Computed values

WAl5 intermetallic (space group P6_322); LAK; average DOS within approximately ±0.4 eV of the Fermi level: 0.180 states/eV per atom
rutile IrO2, Zn atom occupying an Ir lattice site (Zn_Ir), 1 out of 8; DFT-r2SCAN; average DOS within approximately ±0.4 eV of the Fermi level: 0.468 states/eV per atom
V6FeIr intermetallic (space group Pm-3); r2SCAN-L; average DOS within approximately ±0.4 eV of the Fermi level: 0.792 states/eV per atom
LaRh3Ga2 (space group P6/mmm), neutral C interstitial, 36-atom cell; DFT-r2SCAN; average DOS within approximately ±0.4 eV of the Fermi level: 0.434 states/eV per atom
YCuAs2 (space group C2/m); v2-sregTM; average DOS within approximately ±0.4 eV of the Fermi level: 0.202 states/eV per atom
Sr2MoAlO6 (space group Fm-3m), neutral O vacancy, 40-atom cell; DFT-PBEsol; average DOS within approximately ±0.4 eV of the Fermi level: 0.339 states/eV per atom; spin polarisation in the vicinity of the Fermi level: 61.26 %; total spin magnetic moment of the cell: 5.946 Bohr magnetons; highest spin moment of any atom: 1.048 Bohr magnetons
IrAl3 intermetallic (space group P6_3/mmc), Ga atom occupying an Al lattice site (Ga_Al) (11-fold site), 16.7% Ga doping; DFT-r2SCAN; average DOS within approximately ±0.4 eV of the Fermi level: 0.214 states/eV per atom
TaTiCo3Ru3 intermetallic (space group Pm); BEEF-vdW; average DOS within approximately ±0.4 eV of the Fermi level: 1.250 states/eV per atom